| Formula | Space group | Theory | net magnetization [Bohr magnetons per atom] | measured |
|---|---|---|---|---|
| antiferrodistortive strontium titanium oxide | - | r2SCANh | 0.00 | - |
| LaThVN4 | P21 | r2SCAN+rVV10 | 0.00 | - |
| HgCdB4O8 | P-4 | r2SCAN | 0.00 | - |
| La5OsAl3 | P63/mcm | PBE | 0.05 | - |
| Pb2ThXeO4 | P4/mmm | r2SCAN+rVV10 | 0.00 | - |
| CsRb4Br5 | C2/m | r2SCAN+rVV10 | 0.00 | - |
| Bi2Ge2AsTe5 | R-3m | r2SCAN+D4 | 0.00 | - |
| Ba2CdO2S | R3m | r2SCAN | 0.00 | - |
| Rb2LiGaF6 | R-3m | r2SCAN | 0.00 | - |
| K3Cr4F12 | Pm | r2SCAN+U | 0.79 | - |
| KBaLaTiO5 | P4/nmm | r2SCAN | 0.00 | - |
| calciotantite (CaTa4O11) | - | HSE06 | 0.00 | - |
| Cu5AuSi | R-3m | r2SCAN | 0.00 | - |
| Tl4GdTe3 | I4/mcm | r2SCAN | 0.93 | - |
| NiAlB | Pnma | PBE | 0.00 | - |
| ScCrFeB6 | Imm2 | PBE | 0.00 | - |
| CsFeMoF6 | C2 | r2SCAN+U | 0.00 | - |
| Fe2O3 | C2 | r2SCAN+U | 0.29 | Fe2O3 (maghemite (γ)): saturation moment per atom = 0.5 μB |
| Li4ReO5 | I4/m | r2SCAN | 0.00 | - |
| layered double perovskite Cs4MnSb2Cl12 | - | r2SCAN+U+rVV10 | 0.00 | - |
| CaIr2As2 | P4/nmm | r2SCAN+rVV10 | 0.00 | - |
| LuSBr | Cmcm | r2SCANh | 0.00 | - |
| LiTlMgTe2 | I-4m2 | r2SCAN+rVV10 | 0.00 | - |
| ZrCoNi4 | F-43m | r2SCAN | 0.44 | - |